[DFT-r2SCAN] tetragonal PdTl2Br2Cl4 (space group I4/mmm, No. 139), point defect Zn_Tl, 1 in 8: substitution energy = 1.3 eV
[DFT-HSE06] trigonal In2PSb (space group P3m1, No. 156), point defect v_In[0] (site 5 of 6), 36-atom cell (remark: doubtful: the moment doesn't fit the electron count, so bands are partly filled on this k-mesh): computed gap between filled and empty levels = 0.000 eV, net spin moment of the cell = 0.500 μB, largest spin moment on one atom = 0.075 μB
[DFT-r2SCAN] monoclinic Sc2Pd2Pt2Zn3 (space group Cm, No. 8): reflectance at 589 nm = 57.39 %, refractive index at 589 nm = 2.397, extinction coefficient at 589 nm = 3.311, refractive index at 193 nm = 1.518, extinction coefficient at 193 nm = 2.091
[PBEsol+DMFT] tetragonal CoPd3Zn4 (space group P4/mmm, No. 123): largest lasting moment of a d shell in the paramagnet = 0.194 μB, largest instantaneous moment of a d shell = 1.311 μB, mass enhancement of the quasiparticles = 1.232
[vdW-DF2] monoclinic In5Te6 (space group C2/m, No. 12), point defect v_Te[0] (site 1 of 2), 33-atom cell: density of states within about 0.4 eV of the Fermi level = 0.359 states/eV per atom
[OFR2] monoclinic Ga2Al3O8 (space group C2/m, No. 12) (remark: doubtful: it includes the strain energy of another functional's geometry): formation energy = -2.5 eV/atom
[DFT-PBEsol] TaNb4VN6 (space group R3), neutral V-on-Ta antisite, 48-atom cell: density of states within about 0.4 eV of the Fermi level = 0.261 states/eV per atom
[SevenNet-0+D3(BJ) (machine-learned potential)] ZnAlGaSiAs4 (space group I-4): shear modulus (Hill average) = 24.19 GPa, Young's modulus (Hill average) = 64.80 GPa, highest zone-centre vibration of the computed cell = 329.7 cm⁻¹, energy of mixing from ZnGa2SiAs4 and ZnAl2SiAs4 in the I-42m structure = -2.110 meV/atom, Poisson's ratio (Hill average) = 0.339, longitudinal speed of sound in a polycrystal = 4.665 km/s
[rev-vdW-DF2] monoclinic MgCdI4 (space group P2/m, No. 10) (remark: doubtful: two programs disagree under rev-vdW-DF2): hole mass (harmonic mean over directions) = 1.487 m_e
[DFT-HSE06] beta-SeO2 (space group Pmc21): computed widest gap near the Fermi level = 5.227 eV, computed gap between filled and empty levels = 5.227 eV
[rVV10] orthorhombic VCl2I (space group Amm2, No. 38): density of states within about 0.4 eV of the Fermi level = 0.596 states/eV per atom, spin polarisation near the Fermi level = 90.02 %, largest spin moment on one atom = 1.825 μB
[r2SCAN+D3(BJ)-ATM] orthorhombic Sc2ZrO (space group Cmmm, No. 65), (100) surface plane, 7.2 Å film: work function = 3.7 eV
[HLE16] Ag2Se (space group Pnma), (010) surface, 9.6 Å film: ionization energy = 7.0 eV
[DFT-r2SCAN] triclinic V4O2HF7 (space group P1, No. 1): shear modulus (Hill average) = 43.72 GPa, Young's modulus (Hill average) = 111.6 GPa, largest spin moment on one atom = 1.640 μB, Poisson's ratio (Hill average) = 0.276, longitudinal speed of sound in a polycrystal = 6.089 km/s, transverse speed of sound in a polycrystal = 3.385 km/s
[SevenNet-l3i5 (machine-learned potential)] CaMn2Bi2 (space group P21/m) (remark: not the ground state): volume = 25 Å³/atom
[vdW-DF-C09] cubic Cs2KVCl6 (space group Fm-3m, No. 225), point defect Cr_V, 1 in 4: spin polarisation near the Fermi level = 100 %, net spin moment of the cell = 9 μB, largest spin moment on one atom = 2.884 μB
[HISS] tetragonal In3Sn4 (space group I4/mmm, No. 139): density of states within about 0.4 eV of the Fermi level = 0.432 states/eV per atom
[DFT-HSE06] monoclinic Y3Sc2In3N8 (space group Cm, No. 8), point defect Zr_Sc (site 2 of 2), 1 in 4: computed widest gap near the Fermi level = 1.749 eV, computed gap between filled and empty levels = 0.000 eV
[DFT-PBEsol] rhombohedral MgZn4O5 (space group R3m, No. 160), point defect N_O (site 4 of 5), 6.67% N (remark: doubtful: the moment doesn't fit the electron count, so bands are partly filled on this k-mesh): net spin moment of the cell = 0.750 μB, largest spin moment on one atom = 0.243 μB
[DFT-PBEsol] AgCu2Al (space group Pmmn), (100) surface, 12.9 Å film: surface energy = 1.4 J/m2
[DFT-PBEsol] tetragonal CeNiB4 (space group I4/mmm, No. 139), point defect v_Ce[0] (20-fold site), 24-atom cell, from the pure elements: formation energy = 6.1 eV
[DFT-HSE06] trigonal Fe3Co2Pt (space group P-3m1, No. 164), (10-10) surface plane, 14.0 Å film: density of states within about 0.2 eV of the Fermi level = 0.257 states/eV per atom, spin polarisation near the Fermi level = 6.56 %
[r2SCAN+D3(BJ)] InAlNSb (space group P3m1), (11-20) surface, 7.8 Å film: electron affinity = 4.6 eV
[r2SCAN+D3(BJ)] monoclinic VOF3 (space group P21/c, No. 14), atomically thin sheet, 1 layer: ionization energy = 10.3 eV
[DFT-r2SCAN] rhombohedral Hg3ZnTe4 (space group R3m, No. 160), (11-20) surface plane, 6.8 Å film: mean distance to the nearest neighbour = 2.724 Å, distance between the film's outermost nuclei = 5.083 Å, shortest distance between two atoms = 2.594 Å
[DFT-r2SCAN] trigonal BaBePH (space group P3m1, No. 156), (11-20) surface plane, 9.9 Å film: ionization energy = 3.7 eV
[r2SCAN+rVV10] Ba3Fe2InO9 (space group P-3m1), neutral Fe vacancy, 30-atom cell (remark: doubtful): spin polarisation near the Fermi level = -34.21 %, net spin moment of the cell = 8.406 μB
[DFT (LDA)] Ni4Cu3Al (space group Pmm2), neutral Cu vacancy (site 3 of 3), 32-atom cell, from the pure elements (remark: doubtful: it includes the strain energy of another functional's geometry): formation energy = 1.7 eV
[DFT-r2SCAN] monoclinic Ga4AlAs2Sb3 (space group Cm, No. 8), point defect v_Ga[0] (next to 2 As and 2 Sb), 30-atom cell: mean outward shift of the defect site's first shell of neighbours = -0.231 Å, largest shift of a host atom = 0.332 Å
[DFT (LDA)] Mg6ZnGa (space group Amm2), neutral Mg vacancy (site 2 of 4), 32-atom cell, from the pure elements (remark: doubtful: it includes the strain energy of another functional's geometry): formation energy = 0.4 eV
[rVV10] Mg4Se2I3Br (space group Cm) (remark: doubtful): mean electron effective mass = 0.38 m_e
[DFT-r2SCAN] Cr2TiW2N5 (space group P3m1), neutral Cr vacancy (site 1 of 2), 40-atom cell (remark: doubtful): density of states within about 0.4 eV of the Fermi level = 0.295 states/eV per atom, spin polarisation near the Fermi level = 36.96 %, net spin moment of the cell = 12.24 μB, largest spin moment on one atom = 2.406 μB